Calculations on trigonal HfSSe [P3m1] (-3% biaxial strain in the (0001) plane) with HSE12s yield a theoretical energy band gap of 0.87 eV.